Calculated properties

formula; case; method; remark; lowest Hirshfeld spin population on one ethylmethylamido ligand; highest Hirshfeld spin population on one ethylmethylamido ligand
gaseous Ta(NtBu)(NEtMe)3⁻; doublet, anion of: (tert-butylimido)tris(ethylmethylamido)tantalum (TBTEMT); ωB97X-D3(BJ); the ion is at best metastable; 0.03; 0.10